First-principles data

Q: What does ωB97M-V/C-PCM//B3LYP-D4 give for H<sub>3</sub>O⁺-assisted cleavage of the Si–N bond by HF in water for the SiF<sub>3</sub>-N(CH<sub>3</sub>)<sub>2</sub> cluster model of SiCN (3 further explicit waters, etchant at 1 mol/L, its parts already together, associative path) (remark: this method missed its lab check)?
A: The Gibbs energy change ΔG for forming the prereaction complex from the separated reactants at 25 °C is 32.8 kJ mol⁻¹, the free energy of TS1 with respect to the isolated reactants at 25 °C (Si–F formation with 2 H transfers) is 33.7 kJ mol⁻¹, the ΔG of the first intermediate (adduct) vs. separated reactants at 25 °C is -64.1 kJ mol⁻¹, the free energy of the second transition state (formation of the Si–O bond) relative to the isolated reactants at 25 °C is -47.3 kJ mol⁻¹, the second-intermediate free energy referenced to the free reactants (adduct, 25 °C) is -63.5 kJ mol⁻¹ and the free energy of the third transition state (Si-N bond breaking with hydrogen transfer) with respect to the isolated reactants at 25 °C is 12.9 kJ mol⁻¹.

Task: estimate the DLPNO-CCSD(T)/CBS//B3LYP-D4 plus ωB97M-V/SMD solvation result for the oxidation of the Si–H bond in the silicon cluster model SiH(SiH<sub>3</sub>)<sub>2</sub>–H by aqueous H<sub>2</sub>O<sub>2</sub> (1 further explicit water, etchant at 1 mol/L, multistep oxidation) (remark: this method missed its lab check).
Answer: Gibbs energy change ΔG for forming the prereaction complex from the separated reactants at 25 °C 31.6 kJ mol⁻¹, free energy of the Si–O bond-forming transition state TS1 relative to the isolated reactants at 25 °C 152.2 kJ mol⁻¹, relative Gibbs energy of the intermediate adduct (25 °C, separated reactants taken as zero) 148.0 kJ mol⁻¹, ΔG‡ of TS2 measured from the separated reactants at 25 °C (H–O formation with Si–H and O–O scission) 161.7 kJ mol⁻¹ and product-complex free energy at 25 °C, referenced to the free reactants -395.5 kJ mol⁻¹

Q: What does LC-ωPBE-D3(BJ)/SMD//B3LYP-D4 give for Si–C bond cleavage in the SiC or SiCO cluster model SiF<sub>3</sub>-CH<sub>2</sub>Si(OH)<sub>3</sub> by HF<sub>2</sub>⁻ in aqueous solution (3 further explicit waters, etchant at 1 mol/L, associative path) (remark: this method missed its lab check)?
A: The Gibbs energy change ΔG for forming the prereaction complex from the separated reactants at 25 °C is 12.5 kJ mol⁻¹, the free energy of TS1 (Si–F formation with H transfer) relative to the isolated reactants at 25 °C is 22.6 kJ mol⁻¹, the ΔG of the first intermediate (adduct) vs. separated reactants at 25 °C is -5.3 kJ mol⁻¹, the ΔG<sub>TS2</sub> (Si-F bond forming + H transfer, T = 25 °C, relative to the free reactants) is 35.4 kJ mol⁻¹, the second-intermediate free energy referenced to the free reactants (adduct, 25 °C) is 18.8 kJ mol⁻¹ and the Gibbs energy of the third transition state relative to the separated reactants (Si-C breaks and 3 H transfers, 25 °C) is 105.7 kJ/mol.

Task: estimate the ωB97M-V/C-PCM//B3LYP-D4 result for the splitting of the silicon model compound SiH(SiH<sub>3</sub>)<sub>2</sub>-SiH<sub>3</sub> at the Si-Si bond by the HF<sub>2</sub>⁻ anion in water (4 further explicit waters, etchant at 1 mol/L, associative path) (remark: this method missed its lab check).
Answer: Gibbs energy change ΔG for forming the prereaction complex from the separated reactants at 25 °C 32.3 kJ mol⁻¹, free energy of TS1 with respect to the isolated reactants at 25 °C (Si–F formation with 2 H transfers) 74.1 kJ mol⁻¹, relative Gibbs energy of the intermediate adduct (25 °C, separated reactants taken as zero) 64.0 kJ mol⁻¹, G(TS2) − G(separated reactants) for Si–Si breaking with 2 H transfers at 25 °C 122.8 kJ mol⁻¹ and product-complex free energy at 25 °C, referenced to the free reactants -46.1 kJ mol⁻¹

Q: What does r²SCAN-D4/SMD//B3LYP-D4 give for the aqueous cleavage of the Si-Si bond of SiH3-SiH3 (a cluster model of silicon) by HF (2 further explicit waters, etchant at 1 mol/L, associative path) (remark: this method missed its lab check)?
A: The Gibbs energy change ΔG for forming the prereaction complex from the separated reactants at 25 °C is 28.6 kJ mol⁻¹, the free energy of TS1 with respect to the isolated reactants at 25 °C (Si–F formation with 2 H transfers) is 109.6 kJ mol⁻¹, the relative Gibbs energy of the intermediate adduct (25 °C, separated reactants taken as zero) is 102.9 kJ mol⁻¹, the ΔG(TS2) vs. separated reactants (Si-Si breaks, H transfer, 25 °C) is 108.4 kJ mol⁻¹ and the product-complex free energy at 25 °C, referenced to the free reactants is -53.3 kJ mol⁻¹.

Task: estimate the PBE0-D3(BJ)/SMD//B3LYP-D4 result for neutral aqueous hydrolysis of Ge(SiH<sub>3</sub>)(OH)<sub>2</sub>–SiH<sub>3</sub> (a cluster mimicking SiGe) at the Ge–Si bond (2 further explicit waters, in pure water, direct path with no adduct) (remark: this method missed its lab check).
Answer: Gibbs energy change ΔG for forming the prereaction complex from the separated reactants at 25 °C 11.2 kJ mol⁻¹, G<sub>rel</sub> of the first TS (Ge-O forming, Ge-Si breaking) at 25 °C, referenced to the free reactants 158.4 kJ mol⁻¹, G<sub>rel</sub> of the intermediate after bond scission and attachment of a new group to the center (25 °C, reference: separated reactants) 151.5 kJ mol⁻¹ and product-complex free energy at 25 °C, referenced to the free reactants 0.3 kJ mol⁻¹

Task: estimate the ωB97M-V/C-PCM//B3LYP-D4 result for Ge–O bond cleavage in Ge(OH)-OGeOH (a cluster model of GeO) by HF<sub>2</sub>⁻ in aqueous solution (3 further explicit waters, etchant at 1 mol/L, associative path) (remark: this method missed its lab check).
Answer: Gibbs energy change ΔG for forming the prereaction complex from the separated reactants at 25 °C 30.8 kJ mol⁻¹, ΔG of the first intermediate (adduct) vs. separated reactants at 25 °C -19.0 kJ mol⁻¹, ΔG of TS2 vs. separated reactants (H transfer, 25 °C) -3.3 kJ mol⁻¹, second-intermediate free energy referenced to the free reactants (adduct, 25 °C) -16.9 kJ mol⁻¹, Gibbs energy of the third transition state relative to the separated reactants (2 Ge-O bonds form and Ge-O breaks, 25 °C) 37.1 kJ/mol and product-complex free energy at 25 °C, referenced to the free reactants -46.2 kJ mol⁻¹

Task: estimate the r²SCAN-D4/SMD//B3LYP-D4 result for the aqueous cleavage of the Al-N bond of AlF2(H2O)-NHAl(OH)2(H2O) (a cluster model of AlN) by OH⁻ (3 further explicit waters, etchant at 1 mol/L, hydrolysis) (remark: this method missed its lab check; includes the metal's uptake of water; the metal may hold too few waters; forms with a further bridge, which can be much lower, were left out).
Answer: Gibbs energy change ΔG for forming the prereaction complex from the separated reactants at 25 °C -58.1 kJ mol⁻¹, free energy barrier to Al–N bond breaking measured from the isolated reactants at 25 °C -18.9 kJ mol⁻¹ and product-complex free energy at 25 °C, referenced to the free reactants -96.3 kJ mol⁻¹

Task: estimate the PBE0-D3(BJ)/SMD//B3LYP-D4 result for H<sub>3</sub>O⁺-assisted cleavage of the Si–N bond by H<sub>3</sub>PO<sub>4</sub> in water for the Si(CH<sub>3</sub>)(OH)<sub>2</sub>-NHSiH<sub>3</sub> cluster model of SiCN (3 further explicit waters, etchant at 1 mol/L, its parts already together, associative path) (remark: this method missed its lab check).
Answer: Gibbs energy change ΔG for forming the prereaction complex from the separated reactants at 25 °C -1.9 kJ mol⁻¹, free energy of the Si–O bond-forming transition state TS1 relative to the isolated reactants at 25 °C 38.2 kJ mol⁻¹, relative Gibbs energy of the intermediate adduct (25 °C, separated reactants taken as zero) 9.0 kJ mol⁻¹ and product-complex free energy at 25 °C, referenced to the free reactants -55.5 kJ mol⁻¹

Q: What does r²SCAN-D4/SMD//B3LYP-D4 give for Si–O bond cleavage in Si(OSiH<sub>3</sub>)(OH)<sub>2</sub>-OSiH<sub>3</sub> (a cluster model of SiO<sub>2</sub>) by HF<sub>2</sub>⁻ in aqueous solution (1 further explicit water, etchant at 1 mol/L, associative path) (remark: this method missed its lab check; with so few waters the separated reactants lie too high, so the etchant seems too reactive)?
A: The Gibbs energy change ΔG for forming the prereaction complex from the separated reactants at 25 °C is 0.4 kJ mol⁻¹, the free energy of the Si–F bond-forming transition state TS1 relative to the isolated reactants at 25 °C is 38.2 kJ mol⁻¹, the relative Gibbs energy of the intermediate adduct (25 °C, separated reactants taken as zero) is 21.0 kJ mol⁻¹, the ΔG(TS2, Si–O cleavage + H transfer) vs. separated reactants at 25 °C is 31.2 kJ mol⁻¹ and the product-complex free energy at 25 °C, referenced to the free reactants is 1.9 kJ mol⁻¹.

Task: estimate the ωB97M-V/SMD//B3LYP-D4 result for the aqueous GaCl<sub>2</sub>(H<sub>2</sub>O)-OGa(OH)<sub>2</sub>(H<sub>2</sub>O) + H<sub>2</sub>O<sub>2</sub> reaction (Ga–O cleaved, etchant O–O bond preserved, Ga<sub>2</sub>O<sub>3</sub> cluster model) (3 further explicit waters, etchant at 1 mol/L, a path on which the metal first binds the new group) (remark: this method missed its lab check; includes the metal's uptake of water; the metal may hold too few waters; forms with a further bridge, which can be much lower, were left out).
Answer: Gibbs energy change ΔG for forming the prereaction complex from the separated reactants at 25 °C -2.4 kJ mol⁻¹, free energy of TS1 (Ga–O formation with H transfer) relative to the isolated reactants at 25 °C 16.0 kJ mol⁻¹, Gibbs free energy of the intermediate (bond intact, new non-water ligand on the metal) relative to the separated reactants at 25 °C -1.5 kJ mol⁻¹, ΔG(isolated reactants → transition state 2) for cleavage of the Ga–O bond at 25 °C 28.5 kJ mol⁻¹ and product-complex free energy at 25 °C, referenced to the free reactants 10.6 kJ mol⁻¹

Q: What does r²SCAN-D4/SMD//B3LYP-D4 give for cleavage of the SiH<sub>2</sub>-Si back bond (the Si-Si bond) by aqueous HF and H<sub>3</sub>O⁺ on an edge of a ten-atom Si cluster capped with H, representing a Si(100) face (3 further explicit waters, etchant at 1 mol/L, its parts already together, direct path with no adduct) (remark: this method missed its lab check)?
A: The Gibbs energy change ΔG for forming the prereaction complex from the separated reactants at 25 °C is 30.1 kJ mol⁻¹, the ΔG<sub>TS</sub> vs. isolated reactants (Si–F formation + Si–Si scission + 4 H transfers, T = 25 °C) is 131.5 kJ mol⁻¹ and the product-complex free energy at 25 °C, referenced to the free reactants is -13.4 kJ mol⁻¹.

Q: What does r²SCAN-D4/SMD//B3LYP-D4 give for wet-chemical Si-Ge bond oxidation in SiGe (SiH(GeH<sub>3</sub>)<sub>2</sub>-GeH<sub>3</sub> cluster) by aqueous H<sub>2</sub>O<sub>2</sub> containing HF (3 further explicit waters, etchant at 1 mol/L, its parts already together, multistep oxidation) (remark: this method missed its lab check)?
A: The Gibbs energy change ΔG for forming the prereaction complex from the separated reactants at 25 °C is 26.0 kJ mol⁻¹, the free energy of TS1 with respect to the isolated reactants at 25 °C (Si–O formation with 2 H transfers) is 110.6 kJ mol⁻¹, the relative Gibbs energy of the intermediate adduct (25 °C, separated reactants taken as zero) is 110.2 kJ mol⁻¹, the relative free energy of TS2 with respect to the isolated reactants (Ge-O formation, Si-Ge and O-O bond cleavage, transfer of 2 H, at 25 °C) is 91.4 kJ mol⁻¹ and the product-complex free energy at 25 °C, referenced to the free reactants is -386.5 kJ mol⁻¹.

Q: What does LC-ωPBE-D3(BJ)/SMD//B3LYP-D4 give for Si-C bond breaking in SiF<sub>3</sub>-CH=CH<sub>2</sub> by HF<sub>2</sub>⁻ in aqueous solution, modelling a low-k film as deposited or plasma-exposed (3 further explicit waters, etchant at 1 mol/L, associative path) (remark: this method missed its lab check)?
A: The Gibbs energy change ΔG for forming the prereaction complex from the separated reactants at 25 °C is 29.1 kJ mol⁻¹, the ΔG of the first intermediate (adduct) vs. separated reactants at 25 °C is -1.8 kJ mol⁻¹, the ΔG<sub>TS2</sub> (Si-F bond forming + H transfer, T = 25 °C, relative to the free reactants) is 29.3 kJ mol⁻¹, the second-intermediate free energy referenced to the free reactants (adduct, 25 °C) is 19.2 kJ mol⁻¹, the ΔG of TS3 relative to separated reactants (Si–C bond breaking, H transfer, 25 °C) is 85.1 kJ mol⁻¹ and the product-complex free energy at 25 °C, referenced to the free reactants is -122.8 kJ mol⁻¹.

Q: What does DLPNO-CCSD(T)/CBS//B3LYP-D4 plus ωB97M-V/SMD solvation give for Si–Si bond rupture in aqueous medium with HF as the etching species (silicon represented by the cluster SiF<sub>3</sub>–SiH<sub>2</sub>SiH<sub>3</sub>) (3 further explicit waters, etchant at 1 mol/L, associative path) (remark: this method missed its lab check)?
A: The Gibbs energy change ΔG for forming the prereaction complex from the separated reactants at 25 °C is 26.8 kJ mol⁻¹, the free energy of TS1 with respect to the isolated reactants at 25 °C (Si–F formation with 2 H transfers) is 33.4 kJ mol⁻¹, the relative Gibbs energy of the intermediate adduct (25 °C, separated reactants taken as zero) is 13.0 kJ mol⁻¹, the ΔG(TS2) vs. separated reactants (Si-Si breaks, H transfer, 25 °C) is 99.1 kJ mol⁻¹ and the product-complex free energy at 25 °C, referenced to the free reactants is -97.2 kJ mol⁻¹.

Task: estimate the PBE0-D3(BJ)/SMD//B3LYP-D4 result for aqueous-phase B–O bond breaking in the B(OH)F-OSi(OH)<sub>3</sub> borosilicate-glass cluster model by anionic OH⁻ with N(CH<sub>3</sub>)<sub>4</sub>⁺ (3 further explicit waters, etchant at 1 mol/L, its parts already together, associative path) (remark: this method missed its lab check).
Answer: Gibbs energy change ΔG for forming the prereaction complex from the separated reactants at 25 °C -34.2 kJ mol⁻¹, free energy of TS1 (B–O formation with H transfer) relative to the isolated reactants at 25 °C -9.7 kJ mol⁻¹, relative Gibbs energy of the intermediate adduct (25 °C, separated reactants taken as zero) -68.5 kJ mol⁻¹, ΔG(isolated reactants → transition state 2) for cleavage of the B–O bond at 25 °C -8.9 kJ mol⁻¹ and product-complex free energy at 25 °C, referenced to the free reactants -43.8 kJ mol⁻¹

Q: What does ωB97M-V/SMD//B3LYP-D4 give for Ge-H bond oxidation by aqueous HO<sub>2</sub>⁻ (SiGe cluster model Ge(GeH<sub>3</sub>)(SiH<sub>3</sub>)<sub>2</sub>-H) (3 further explicit waters, etchant at 1 mol/L, one-step oxidation) (remark: this method missed its lab check)?
A: The Gibbs energy change ΔG for forming the prereaction complex from the separated reactants at 25 °C is 16.4 kJ mol⁻¹ and the product-complex free energy at 25 °C, referenced to the free reactants is -326.8 kJ mol⁻¹.

Q: What does LC-ωPBE-D3(BJ)/SMD//B3LYP-D4 give for the aqueous cleavage of the Si-O bond of Si(CH=CH2)(CH3)2-OSiH3 (a cluster model of a silylated oxide or low-k film) by acid hydrolysis with H3O⁺ (3 further explicit waters, etchant at 1 mol/L, direct path with no adduct) (remark: this method missed its lab check; probably too high, as the hydronium must stay beside the bond)?
A: The Gibbs energy change ΔG for forming the prereaction complex from the separated reactants at 25 °C is 31.6 kJ mol⁻¹, the free-energy level of the transition state relative to the separated reactants, Si-O bond making with Si-O scission and H transfer, 25 °C is 92.2 kJ mol⁻¹ and the product-complex free energy at 25 °C, referenced to the free reactants is 44.9 kJ mol⁻¹.

Task: estimate the ωB97M-V/SMD//B3LYP-D4 result for the aqueous oxidation of the Ge-Ge bond of Ge(GeH3)2(OH)-GeH3 (a cluster model of germanium) by H2SO5 (3 further explicit waters, etchant at 1 mol/L, its parts already together, one-step oxidation) (remark: this method missed its lab check).
Answer: Gibbs energy change ΔG for forming the prereaction complex from the separated reactants at 25 °C 3.1 kJ mol⁻¹ and product-complex free energy at 25 °C, referenced to the free reactants -378.0 kJ mol⁻¹

Task: estimate the r²SCAN-D4/SMD//B3LYP-D4 result for H<sub>3</sub>PO<sub>4</sub>-aided hydrolysis (aq) of Si-O in Si(OH)<sub>2</sub>-O, ring Si(OH)<sub>2</sub>O(SiH<sub>2</sub>O)<sub>2</sub>, strained SiO<sub>2</sub> cluster model (3 further explicit waters, etchant at 1 mol/L, associative path) (remark: this method missed its lab check).
Answer: Gibbs energy change ΔG for forming the prereaction complex from the separated reactants at 25 °C 12.3 kJ mol⁻¹ and ΔG of the first intermediate (adduct) vs. separated reactants at 25 °C 44.8 kJ mol⁻¹

Q: What does PBE0-D3(BJ)/SMD//B3LYP-D4 give for the aqueous cleavage of the Ge-O bond of GeH(GeH3)2-OH (a cluster model of germanium) by acid hydrolysis with H3O⁺ (3 further explicit waters, etchant at 1 mol/L, associative path) (remark: this method missed its lab check)?
A: The Gibbs energy change ΔG for forming the prereaction complex from the separated reactants at 25 °C is 11.9 kJ mol⁻¹, the relative Gibbs energy of the intermediate adduct (25 °C, separated reactants taken as zero) is 20.8 kJ mol⁻¹ and the product-complex free energy at 25 °C, referenced to the free reactants is 13.4 kJ mol⁻¹.

Task: estimate the r²SCAN-D4/SMD//B3LYP-D4 result for the aqueous cleavage of the Ge-Si bond of Ge(OH)3-SiH3 (a cluster model of SiGe) by HF (3 further explicit waters, etchant at 1 mol/L, associative path) (remark: this method missed its lab check).
Answer: Gibbs energy change ΔG for forming the prereaction complex from the separated reactants at 25 °C 10.9 kJ mol⁻¹

Task: estimate the LC-ωPBE-D3(BJ)/SMD//B3LYP-D4 result for the aqueous-phase reaction SiF<sub>3</sub>-Si(SiH<sub>3</sub>)(GeH<sub>3</sub>)<sub>2</sub> + HF<sub>2</sub>⁻ (Si–Si cleavage, SiGe cluster model) (3 further explicit waters, etchant at 1 mol/L, associative path) (remark: this method missed its lab check).
Answer: Gibbs energy change ΔG for forming the prereaction complex from the separated reactants at 25 °C 26.7 kJ mol⁻¹, free energy of the Si–F bond-forming transition state TS1 relative to the isolated reactants at 25 °C 28.0 kJ mol⁻¹, ΔG of the first intermediate (adduct) vs. separated reactants at 25 °C -9.7 kJ mol⁻¹, ΔG<sub>TS2</sub> (Si-F bond forming + H transfer, T = 25 °C, relative to the free reactants) 15.9 kJ mol⁻¹, second-intermediate free energy referenced to the free reactants (adduct, 25 °C) 0.1 kJ mol⁻¹ and free-energy change for forming the third intermediate (cleaved bond, new group at the reaction centre) from the separated reactants at 25 °C 20.1 kJ mol⁻¹

Q: What does LC-ωPBE-D3(BJ)/SMD//B3LYP-D4 give for H<sub>3</sub>O⁺-assisted hydrolysis of Si(OH)F<sub>2</sub>–OSiH<sub>3</sub> (a cluster mimicking SiO<sub>2</sub>) at the Si–O bond in water (4 further explicit waters, etchant at 1 mol/L, associative path) (remark: this method missed its lab check; probably too high, as the hydronium must stay beside the bond)?
A: The Gibbs energy change ΔG for forming the prereaction complex from the separated reactants at 25 °C is 21.5 kJ mol⁻¹, the free energy of the Si–O bond-forming transition state TS1 relative to the isolated reactants at 25 °C is 53.4 kJ mol⁻¹, the ΔG of the first intermediate (adduct) vs. separated reactants at 25 °C is 37.7 kJ mol⁻¹, the second-intermediate free energy referenced to the free reactants (adduct, 25 °C) is 50.1 kJ mol⁻¹, the free energy of adduct intermediate IM3 with respect to the isolated reactants at 25 °C is 52.4 kJ mol⁻¹ and the TS4 Gibbs energy ΔG referenced to the separate reactants at 25 °C (Si–O bond rupture) is 63.9 kJ mol⁻¹.

Q: What does ωB97M-V/C-PCM//B3LYP-D4 give for the aqueous oxidation of the Ge-Ge bond of Ge(GeH3)(OH)F-GeH3 (a cluster model of germanium) by H2O2 (3 further explicit waters, etchant at 1 mol/L, multistep oxidation) (remark: this method missed its lab check)?
A: The Gibbs energy change ΔG for forming the prereaction complex from the separated reactants at 25 °C is 26.4 kJ mol⁻¹, the free energy of TS1 with respect to the isolated reactants at 25 °C (Ge–O formation with 2 H transfers) is 62.9 kJ mol⁻¹, the relative Gibbs energy of the intermediate adduct (25 °C, separated reactants taken as zero) is 59.8 kJ mol⁻¹, the Gibbs free energy change from the free reactants to the second transition state (Ge–O bond forms as the Ge–Ge and O–O bonds break) at 25 °C is 112.2 kJ mol⁻¹ and the product-complex free energy at 25 °C, referenced to the free reactants is -352.1 kJ mol⁻¹.

Task: estimate the LC-ωPBE-D3(BJ)/SMD//B3LYP-D4 result for the aqueous cleavage of the Mo-N bond of MoO2(OH)-NHMoO2OH (a cluster model of the oxidised surface of a nitride of Mo) by F⁻ (3 further explicit waters, etchant at 1 mol/L, a path on which the metal first binds the new group) (remark: this method missed its lab check; includes the metal's uptake of water; the metal may hold too few waters; forms with a further bridge, which can be much lower, were left out).
Answer: Gibbs energy change ΔG for forming the prereaction complex from the separated reactants at 25 °C -17.0 kJ mol⁻¹, free energy of TS1 (Mo–F formation with H transfer) relative to the isolated reactants at 25 °C -14.9 kJ mol⁻¹, Gibbs free energy of the intermediate (bond intact, new non-water ligand on the metal) relative to the separated reactants at 25 °C -48.3 kJ mol⁻¹, ΔG(isolated reactants → transition state 2) for cleavage of the Mo–N bond at 25 °C -24.3 kJ mol⁻¹ and product-complex free energy at 25 °C, referenced to the free reactants -85.1 kJ mol⁻¹

Task: estimate the ωB97M-V/C-PCM//B3LYP-D4 result for the aqueous cleavage of the Si-H bond in SiH<sub>2</sub>(SiH<sub>3</sub>)-H (Si cluster model) by HF with H<sub>3</sub>O⁺ (3 further explicit waters, etchant at 1 mol/L, its parts already together, direct path with no adduct) (remark: this method missed its lab check).
Answer: Gibbs energy change ΔG for forming the prereaction complex from the separated reactants at 25 °C 40.3 kJ mol⁻¹, free energy barrier measured from the isolated reactants at 25 °C for forming Si–F and breaking Si–H with 3 H transfers 110.1 kJ mol⁻¹ and product-complex free energy at 25 °C, referenced to the free reactants -42.9 kJ mol⁻¹

Task: estimate the LC-ωPBE-D3(BJ)/SMD//B3LYP-D4 result for the aqueous cleavage of the Hf-O bond of Hf(OH)3-OY(OH)2(H2O) (a cluster model of doped or mixed HfO2) by F⁻ (3 further explicit waters, etchant at 1 mol/L, a path on which the metal first binds the new group) (remark: this method missed its lab check; includes the metal's uptake of water; the metal may hold too few waters; forms with a further bridge, which can be much lower, were left out).
Answer: Gibbs energy change ΔG for forming the prereaction complex from the separated reactants at 25 °C -80.0 kJ mol⁻¹, free energy of the Hf–F bond-forming transition state TS1 relative to the isolated reactants at 25 °C -43.0 kJ mol⁻¹, Gibbs free energy of the intermediate (bond intact, new non-water ligand on the metal) relative to the separated reactants at 25 °C -101.3 kJ mol⁻¹, ΔG(isolated reactants → transition state 2) for cleavage of the Hf–O bond at 25 °C -50.9 kJ mol⁻¹ and product-complex free energy at 25 °C, referenced to the free reactants -81.8 kJ mol⁻¹

Task: estimate the ωB97M-V/SMD//B3LYP-D4 result for the aqueous Zr(OH)<sub>3</sub>-OZr(OH)<sub>3</sub> + F⁻ reaction (Zr–O cleavage, ZrO<sub>2</sub> cluster model) (3 further explicit waters, etchant at 1 mol/L, a path on which the metal first binds the new group) (remark: this method missed its lab check; includes the metal's uptake of water; the metal may hold too few waters; forms with a further bridge, which can be much lower, were left out).
Answer: Gibbs energy change ΔG for forming the prereaction complex from the separated reactants at 25 °C -40.9 kJ mol⁻¹, free energy of the Zr–F bond-forming transition state TS1 relative to the isolated reactants at 25 °C -28.3 kJ mol⁻¹, Gibbs free energy of the intermediate (bond intact, new non-water ligand on the metal) relative to the separated reactants at 25 °C -105.2 kJ mol⁻¹ and ΔG(isolated reactants → transition state 2) for cleavage of the Zr–O bond at 25 °C -51.7 kJ mol⁻¹

Task: estimate the r²SCAN-D4/SMD//B3LYP-D4 result for the aqueous cleavage of the Si-N bond of SiF3-N(SiH3)2 (a cluster model of silicon nitride) by HF2⁻ (2 further explicit waters, etchant at 1 mol/L, associative path) (remark: this method missed its lab check).
Answer: Gibbs energy change ΔG for forming the prereaction complex from the separated reactants at 25 °C 19.2 kJ mol⁻¹, free energy of TS1 (Si–F formation with H transfer) relative to the isolated reactants at 25 °C 20.9 kJ mol⁻¹, ΔG of the first intermediate (adduct) vs. separated reactants at 25 °C -21.5 kJ mol⁻¹, ΔG<sub>TS2</sub> (Si-F bond forming + H transfer, T = 25 °C, relative to the free reactants) -3.0 kJ mol⁻¹, second-intermediate free energy referenced to the free reactants (adduct, 25 °C) -8.4 kJ mol⁻¹ and Gibbs energy ΔG of transition state 3 (involving 2 hydrogen transfers) at 25 °C referenced to the reactants at infinite separation 11.6 kJ mol⁻¹

Q: What does PBE0-D3(BJ)/SMD//B3LYP-D4 give for H<sub>3</sub>PO<sub>4</sub>-promoted Si–N hydrolysis of the silicon nitride model cluster Si(NH<sub>2</sub>)<sub>3</sub>-NHSiH<sub>3</sub> in water (3 further explicit waters, etchant at 1 mol/L, associative path) (remark: this method missed its lab check)?
A: The Gibbs energy change ΔG for forming the prereaction complex from the separated reactants at 25 °C is -24.7 kJ mol⁻¹, the ΔG of the first intermediate (adduct) vs. separated reactants at 25 °C is -26.9 kJ mol⁻¹, the G(TS2, 2 H transfers) − G(separated reactants) at 25 °C is -22.1 kJ mol⁻¹, the second-intermediate free energy referenced to the free reactants (adduct, 25 °C) is -71.2 kJ mol⁻¹ and the free energy of adduct intermediate IM3 with respect to the isolated reactants at 25 °C is -47.8 kJ mol⁻¹.

Q: What does LC-ωPBE-D3(BJ)/SMD//B3LYP-D4 give for the aqueous oxidation of the Si-Ge bond of SiH(GeH3)2-GeH3 (a cluster model of SiGe) by H2O2 with NH3 (3 further explicit waters, etchant at 1 mol/L, its parts already together, multistep oxidation) (remark: this method missed its lab check)?
A: The Gibbs energy change ΔG for forming the prereaction complex from the separated reactants at 25 °C is 25.0 kJ mol⁻¹, the free energy of the Si–O bond-forming transition state TS1 relative to the isolated reactants at 25 °C is 69.3 kJ mol⁻¹, the relative Gibbs energy of the intermediate adduct (25 °C, separated reactants taken as zero) is 65.2 kJ mol⁻¹, the ΔG‡ of TS2 measured from the separated reactants at 25 °C (Ge–O formation with Si–Ge and O–O scission) is 106.6 kJ mol⁻¹ and the product-complex free energy at 25 °C, referenced to the free reactants is -375.6 kJ mol⁻¹.